r2SCAN run on TaCo4Ga3 in P4/mmm finished: density = 10.46 g/cm³, E_hull (compound itself excluded from the hull) = 19 meV/atom, cohesive energy (E_coh) = 4.68 eV/atom, N(EF) = 0.38 per eV per atom
r2SCAN run on cubic AlNb6Rh in Pm-3 finished: density = 8.31 g/cm³, E_hull (compound itself excluded from the hull) = 11 meV/atom, N(EF) = 0.95 per eV per atom
r2SCAN run on RuPo2 in Pnnm finished: density = 11.07 g/cm³, cohesive energy (E_coh) = 3.60 eV/atom
r2SCAN+rVV10 run on cubic Li3Bi in Fm-3m finished: density = 5.13 g/cm³, E_hull (compound itself excluded from the hull) = -66 meV/atom, cohesive energy (E_coh) = 2.47 eV/atom [experimental value: density = 5.03 g/cm³ (cubic, X-ray)]
r2SCAN run on monoclinic As2PtSi2 in P21/c finished: density = 7.24 g/cm³, E_hull (compound itself excluded from the hull) = 136 meV/atom, cohesive energy (E_coh) = 4.40 eV/atom, N(EF) = 0.12 per eV per atom
r2SCAN run on hexagonal AlN2Ta in P63/mmc finished: density = 10.40 g/cm³, E_hull (compound itself excluded from the hull) = 114 meV/atom, cohesive energy (E_coh) = 6.66 eV/atom
r2SCAN run on Ba7Zn6Hf4O21 in F-43m finished: density = 7.00 g/cm³, E_hull (compound itself excluded from the hull) = 78 meV/atom, cohesive energy (E_coh) = 5.66 eV/atom
r2SCAN run on zinc-blende GaN in F-43m finished: density = 6.09 g/cm³, E_hull (compound itself excluded from the hull) = 7 meV/atom, cohesive energy (E_coh) = 4.43 eV/atom [experimental value: density = 6.095 g/cm³ (zincblende); GaN (P63mc): cohesive energy = 4.56 eV per atom]
r2SCAN+rVV10 run on Ca5Al6 in Cmmm finished: density = 2.12 g/cm³, E_hull (compound itself excluded from the hull) = 48 meV/atom, cohesive energy (E_coh) = 3.32 eV/atom, N(EF) = 0.43 per eV per atom
r2SCAN run on tetragonal La3Mn4Sn4Sr in P4mm finished: density = 6.17 g/cm³, E_hull (compound itself excluded from the hull) = 40 meV/atom, cohesive energy (E_coh) = 3.85 eV/atom, N(EF) = 0.59 per eV per atom
r2SCAN run on cubic Au2MgY in Fm-3m finished: density = 10.27 g/cm³, E_hull (compound itself excluded from the hull) = 9 meV/atom, cohesive energy (E_coh) = 3.98 eV/atom, N(EF) = 0.47 per eV per atom
r2SCAN+D4 run on Pt3Te4 in P-3m1 finished: density = 11.31 g/cm³, E_hull (compound itself excluded from the hull) = 142 meV/atom, N(EF) = 0.44 per eV per atom
r2SCAN run on rhombohedral Ga2O6RhSc in R-3m finished: density = 5.91 g/cm³, E_hull (compound itself excluded from the hull) = 51 meV/atom, cohesive energy (E_coh) = 5.41 eV/atom
r2SCAN run on tetragonal Nb5ReTi4 in P4/m finished: density = 8.15 g/cm³, E_hull (compound itself excluded from the hull) = 45 meV/atom, cohesive energy (E_coh) = 5.87 eV/atom, N(EF) = 1.19 per eV per atom
r2SCAN run on rhombohedral La3O14Sn4Y in R-3m finished: density = 6.63 g/cm³, E_hull (compound itself excluded from the hull) = 3 meV/atom, cohesive energy (E_coh) = 5.94 eV/atom
r2SCAN+rVV10 run on rhombohedral As2SnTe4 in R-3m finished: density = 6.35 g/cm³, cohesive energy (E_coh) = 2.86 eV/atom